Calculations on rhombohedral BaSrO2 (space group R-3m) (-3.6% biaxial strain parallel to (11-20)) with PET-OMat-S (machine-learned potential) yield an elastic strain energy of 25.25 meV atom⁻¹ and an average in-plane stress (tensile positive) of -5.869 GPa. With PET-MAD-S 1.6 (machine-learned potential), we obtain for trigonal HfSiC2 (space group P3m1) (-1% biaxial strain parallel to (11-20)) an elastic strain energy of 3.057 meV atom⁻¹ and an average in-plane stress (tensile positive) of -3.774 GPa. Calculations on a 2D slab of HfSnSeS3 (uniaxially strained in-plane by +1.6%, normal to a shortest lattice vector) with PBE yield an elastic strain energy of 1.601 meV atom⁻¹ and a uniaxial stress (tension positive) of 0.867 N/m. With PBEsol, we obtain for Ba2SrSn3O9 (space group P4/mmm) (+3% biaxial strain in the (001) plane, other dimensions held) (remark: doubtful) an elastic strain energy of 25.15 meV atom⁻¹. With PBEsol, we obtain for In2AlN3 (space group P3m1) (+2% biaxial strain in the (10-10) plane, other dimensions held) an elastic strain energy of 11.48 meV atom⁻¹ and an average in-plane stress (tensile positive) of 6.583 GPa. Calculations on tetragonal Ba2AlTaO6 (space group P4/mmm) (-1% biaxial strain parallel to (001)) with PBEsol yield an elastic strain energy of 3.027 meV atom⁻¹ and an average in-plane stress (tensile positive) of -3.651 GPa. With PET-OMat-S (machine-learned potential), we obtain for Li3Cu3PAs (space group P3m1) (+2% uniaxial strain along [1-100], other dimensions held) an elastic strain energy of 1.591 meV atom⁻¹ and a uniaxial stress (tension positive) of 1.787 GPa. Calculations on cubic In4SbP3 (space group P-43m) (+4.5% biaxial strain parallel to (001), zero out-of-plane strain) with r²SCAN yield an elastic strain energy of 41.71 meV atom⁻¹ and an average in-plane stress (tensile positive) of 4.830 GPa. With PBEsol, we obtain for In2Al4NP5 (space group Cm) (-0.75% uniaxial strain along [100]) an elastic strain energy of 0.399 meV atom⁻¹ and a uniaxial stress (tension positive) of -0.844 GPa. Calculations on tetragonal SnGeTe2 (space group P4/mmm) (+3% biaxial strain parallel to (001)) with AM05 yield an elastic strain energy of 21.17 meV atom⁻¹ and an average in-plane stress (tensile positive) of 3.616 GPa. With PBE, we obtain for zinc-blende SiGe (space group F-43m) (+1.5% biaxial strain in the (001) plane) an elastic strain energy of 4.339 meV atom⁻¹ and an average in-plane stress (tensile positive) of 2.057 GPa. Calculations on rhombohedral Ni4AuCuSn2 (space group R-3m) (-3.6% biaxial strain parallel to (10-10)) with PET-OMat-S (machine-learned potential) yield an elastic strain energy of 10.32 meV atom⁻¹ and an average in-plane stress (tensile positive) of -3.631 GPa. With PBE+D3(BJ), we obtain for Sn2S3Se (space group Imm2) (+1.5% biaxial strain in the (001) plane) an elastic strain energy of 2.222 meV atom⁻¹ and an average in-plane stress (tensile positive) of 0.948 GPa. Calculations on SnGe5 (space group C2/m) (+1% biaxial strain in the (001) plane) with PBE yield an elastic strain energy of 1.554 meV atom⁻¹ and an average in-plane stress (tensile positive) of 1.049 GPa. Calculations on monoclinic In3GaPAs3 (space group Pm) (+2.4% biaxial strain parallel to (100), zero out-of-plane strain) with PBEsol yield an elastic strain energy of 11.72 meV atom⁻¹ and an average in-plane stress (tensile positive) of 2.889 GPa. Calculations on stage-2 LiC12 (+2.4% axial strain in the [1-100] direction) with vdW-DF-C09 (remark: doubtful: it includes the strain energy of another functional's geometry) yield an elastic strain energy of -1.179 meV atom⁻¹.